First-principles data

Q: What does TPSSh give for AgC2N3 [Cmcm] (+1% uniaxial strain along [001])?
A: The calculated min. direct gap is 4.111 eV.

Q: What does DFT (PBEsol) give for Mg4PtCu3 [P4/mmm]?
A: The c33 is 112.3 GPa, the c44 is 74.19 GPa, the Poisson's ratio ν_H in the Hill approximation is 0.299, the speed of sound (longitudinal, polycrystalline) is 4.654 km/s, the aggregate shear-wave velocity V_S is 2.492 km/s and the θ_D^el is 334.9 K.